Simulation summary

[r²SCAN and r²SCAN+rVV10] TlSbP₂S₆ (space group P2₁): static dielectric constant = 17.1